Calculated properties

Ag2VCO2F6 [No. 2] was studied in r²SCANh, where its calculated min. direct gap equals 2.40 eV and its mass per unit volume equals 3.75 g cm⁻³.